compound  symmetry  case  functional  remark  result
monoclinic ZrO2  -  beryllium dopant on a zirconium site, N↑ − N↓ equivalent to 0 μB at q = 0 and 1 μB at q = -1, higher-lying local minimum at q = 0  r2SCAN  it has rearranged away from the named sites; the same atoms are lower as another defect; one charge is never the lowest (negative U); from an extrapolated curve; such barriers missed their lab check, and real ones can be far lower  ΔE_b for electron capture, q = 0 (classical, from potential energy curves along the configuration coordinate) 0.00 eV
gallium arsenide GaAs  -  iridium dopant on a gallium site, total magnetic moment 0 μB for q = +2 and 1 μB for q = +1  DD-r²SCAN  from an extrapolated curve; such barriers missed their lab check, and real ones can be far lower  ΔE_b for electron capture, q = +2 (classical, from potential energy curves along the configuration coordinate) 1.85 eV
alpha-quartz SiO2  P3221  P on Si's site next to P on Si's site, net spin 1 μB at charge -1 and 0 μB at charge -2, in a metastable form at charge -2  HSE06  one charge is never the lowest (negative U); it has rearranged away from the named sites; one vibration describes it poorly; such barriers missed their lab check, and real ones can be far lower  ΔE_b for electron capture, q = -1 (classical, from potential energy curves along the configuration coordinate) 0.21 eV; Marcus barrier for electron capture in charge state -1 0.11 eV; nonradiative hole capture barrier in the Marcus approximation, charge state -2 before capture 1.80 eV
α-Al2O3  -  missing oxygen atom next to a gallium dopant on an aluminum site, total magnetic moment 0 μB for q = 0 and 1 μB for q = -1  HSE06  the carrier changes its orbital on the way; from an extrapolated curve; such barriers missed their lab check, and real ones can be far lower  ΔE_b for electron capture, q = 0 (classical, from potential energy curves along the configuration coordinate) 0.06 eV
ferroelectric orthorhombic HfO2  -  indium dopant on a hafnium site, total magnetic moment 0 μB for q = -1 and 1 μB for q = -2  DD-r²SCAN  one charge is never the lowest (negative U); from an extrapolated curve; such barriers missed their lab check, and real ones can be far lower  ΔE_b for electron capture, q = -1 (classical, from potential energy curves along the configuration coordinate) 0.13 eV; Marcus barrier for electron capture in charge state -1 0.16 eV
C  Fd-3m  beryllium–vacancy pair, total magnetic moment 2 μB for q = -2 and 1 μB for q = -3  r2SCAN  an unsure charge correction; the carrier changes its orbital on the way; such barriers missed their lab check, and real ones can be far lower  ΔE_b for electron capture, q = -2 (classical, from potential energy curves along the configuration coordinate) 0.03 eV; Marcus barrier for electron capture in charge state -2 0.03 eV
wurtzite AlN  P63mc  Ge on Al's site next to a vacancy of N, net spin 0 μB at charge +2 and 1 μB at charge +1  HSE06  from an extrapolated curve; such barriers missed their lab check, and real ones can be far lower  ΔE_b for electron capture, q = +2 (classical, from potential energy curves along the configuration coordinate) 0.72 eV
Ge  -  technetium substitutional, total magnetic moment 1 μB for q = 0 and 0 μB for q = -1  DD-r²SCAN  such barriers missed their lab check, and real ones can be far lower  ΔE_b for electron capture, q = 0 (classical, from potential energy curves along the configuration coordinate) 1.28 eV; Marcus barrier for electron capture in charge state 0 1.55 eV; classical barrier for hole capture at charge state -1 (configuration-coordinate diagram) 0.00 eV; nonradiative hole capture barrier in the Marcus approximation, charge state -1 before capture 0.00 eV
bixbyite In2O3  Ia-3  Mo on In's site next to a vacancy of In, on the In site with 6 O neighbours at a mean 2.18 Å and the In site with 6 O neighbours at a mean 2.19 Å, net spin 1 μB at charge +1 and 0 μB at charge 0  r2SCAN  one charge is never the lowest (negative U); the host also self-traps holes; such barriers missed their lab check, and real ones can be far lower  classical barrier for hole capture at charge state 0 (configuration-coordinate diagram) 0.01 eV; nonradiative hole capture barrier in the Marcus approximation, charge state 0 before capture 0.03 eV
3C-SiC  F-43m  platinum dopant on a silicon site, total magnetic moment 0 μB for q = +2 and 1 μB for q = +1  r2SCAN  the same atoms are lower as another defect; the carrier changes its orbital on the way; from an extrapolated curve; such barriers missed their lab check, and real ones can be far lower  ΔE_b for electron capture, q = +2 (classical, from potential energy curves along the configuration coordinate) 0.92 eV
wurtzite ZnO  P63mc  Ga on Zn's site next to a vacancy of Zn, net spin 1 μB at charge 0 and 0 μB at charge -1  DD-r²SCAN  the carrier changes its orbital on the way; such barriers missed their lab check, and real ones can be far lower  ΔE_b for electron capture, q = 0 (classical, from potential energy curves along the configuration coordinate) 0.24 eV; Marcus barrier for electron capture in charge state 0 0.39 eV; nonradiative hole capture barrier in the Marcus approximation, charge state -1 before capture 0.06 eV
monoclinic Ga2O3  -  missing oxygen atom next to a carbon dopant on an oxygen site, on O bonded to 3 Ga at 1.91 Å on average and O bonded to 4 Ga at 2.01 Å on average, magnetization 1 μB per cell at charge -1 and 0 μB per cell at charge -2, not the lowest-energy form at charge -2  HSE06  one charge is never the lowest (negative U); such barriers missed their lab check, and real ones can be far lower  ΔE_b for electron capture, q = -1 (classical, from potential energy curves along the configuration coordinate) 0.13 eV; Marcus barrier for electron capture in charge state -1 0.12 eV
hafnium zirconium oxide HfZrO4  Pc  missing oxygen atom next to a lanthanum dopant on a zirconium site, O position, neighbour shell 1 Hf + 2 Zr averaging 2.11 Å, spin moment 1 μB at q = +2, 0 μB at q = +1  HISS  the host also self-traps holes; from an extrapolated curve; such barriers missed their lab check, and real ones can be far lower  classical barrier for hole capture at charge state +1 (configuration-coordinate diagram) 0.05 eV; nonradiative hole capture barrier in the Marcus approximation, charge state +1 before capture 0.05 eV
gallium nitride GaN  -  missing nitrogen atom next to an arsenic dopant on a nitrogen site, total magnetic moment 1 μB for q = +2 and 0 μB for q = +1  HISS  one charge is never the lowest (negative U); from an extrapolated curve; such barriers missed their lab check, and real ones can be far lower  classical barrier for hole capture at charge state +1 (configuration-coordinate diagram) 0.01 eV
anatase TiO2  -  nitrogen dopant on an oxygen site, N↑ − N↓ equivalent to 1 μB at q = +2 and 0 μB at q = +1, higher-lying local minimum at q = +2  HISS  one charge is never the lowest (negative U); such barriers missed their lab check, and real ones can be far lower  ΔE_b for electron capture, q = +2 (classical, from potential energy curves along the configuration coordinate) 0.00 eV; Marcus barrier for electron capture in charge state +2 0.00 eV
InGaZnO4  P2/m  Ga on Zn's site next to interstitial O, with its cations ordered, net spin 0 μB at charge +1 and 1 μB at charge 0, in a metastable form at charge +1  HSE06  a lower electronic state was found; one charge is never the lowest (negative U); the pair isn't bound at some charges; one vibration describes it poorly; such barriers missed their lab check, and real ones can be far lower  classical barrier for hole capture at charge state 0 (configuration-coordinate diagram) 0.12 eV
zinc-blende SiGe  -  missing germanium atom next to a phosphorus dopant on a germanium site, atomically ordered alloy, net magnetization 1 μB/cell (q = 0), 0 μB/cell (q = -1)  DD-r²SCAN  the same atoms are lower as another defect; it has rearranged away from the named sites; a lower electronic state was found; one vibration describes it poorly; from an extrapolated curve; such barriers missed their lab check, and real ones can be far lower  classical barrier for hole capture at charge state -1 (configuration-coordinate diagram) 0.26 eV; nonradiative hole capture barrier in the Marcus approximation, charge state -1 before capture 0.08 eV
hexagonal La2O3  -  tin dopant on a lanthanum site, N↑ − N↓ equivalent to 0 μB at q = +1 and 1 μB at q = 0, higher-lying local minimum at q = +1  DD-r²SCAN  one charge is never the lowest (negative U); from an extrapolated curve; such barriers missed their lab check, and real ones can be far lower  ΔE_b for electron capture, q = +1 (classical, from potential energy curves along the configuration coordinate) 0.27 eV
Si  -  fluorine at an interstitial site next to an arsenic substitutional, total magnetic moment 0 μB for q = +2 and 1 μB for q = +1  HISS  one charge is never the lowest (negative U); the pair isn't bound at some charges; such barriers missed their lab check, and real ones can be far lower  classical barrier for hole capture at charge state +1 (configuration-coordinate diagram) 0.25 eV
MgO  Fm-3m  C on O's site, net spin 1 μB at charge -1 and 0 μB at charge -2  DD-r²SCAN  such barriers missed their lab check, and real ones can be far lower  ΔE_b for electron capture, q = -1 (classical, from potential energy curves along the configuration coordinate) 0.32 eV
rutile GeO2  -  silver dopant on a germanium site, total magnetic moment 1 μB for q = 0 and 2 μB for q = -1  DD-r²SCAN  such barriers missed their lab check, and real ones can be far lower  ΔE_b for electron capture, q = 0 (classical, from potential energy curves along the configuration coordinate) 1.02 eV; Marcus barrier for electron capture in charge state 0 1.31 eV; nonradiative hole capture barrier in the Marcus approximation, charge state -1 before capture 0.18 eV
beta-Si3N4  P63/m  B on Si's site next to Si on N's site, on the N site with 3 Si neighbours at a mean 1.73 Å, net spin 0 μB at charge 0 and 1 μB at charge -1  HSE06  the same atoms are lower as another defect; one charge is never the lowest (negative U); from an extrapolated curve; such barriers missed their lab check, and real ones can be far lower  ΔE_b for electron capture, q = 0 (classical, from potential energy curves along the configuration coordinate) 0.00 eV
antiferrodistortive SrTiO3  -  copper dopant on a titanium site, total magnetic moment 1 μB for q = +2 and 0 μB for q = +1  DD-r²SCAN  a lower electronic state was found; depends on the cell's size; may include a distortion of the host itself; such barriers missed their lab check, and real ones can be far lower  ΔE_b for electron capture, q = +2 (classical, from potential energy curves along the configuration coordinate) 0.46 eV
tetragonal rutile SnO2  -  iron dopant on a tin site, total magnetic moment 3 μB for q = +1 and 4 μB for q = 0  DD-r²SCAN  from an extrapolated curve; such barriers missed their lab check, and real ones can be far lower  ΔE_b for electron capture, q = +1 (classical, from potential energy curves along the configuration coordinate) 1.26 eV; classical barrier for hole capture at charge state 0 (configuration-coordinate diagram) 0.00 eV